{"formula": "V3Rh2Pt", "sg": "P4/mmm", "xc": "rSCAN", "volume [Å³ per atom]": 13.6}
{"formula": "CrNi3", "sg": "Pmmm", "case": "+0.5% biaxial strain in the (001) plane", "xc": "r2SCAN meta-GGA", "volume [Å³ per atom]": 11.1}
{"formula": "YPd2Al", "sg": "P63/mmc", "xc": "PET-OMAD-S (machine-learned potential)", "volume [Å³ per atom]": 18.2}
{"formula": "YCuZnGe2", "sg": "I4mm", "xc": "PET-OMat-S (machine-learned potential)", "volume [Å³ per atom]": 18.4}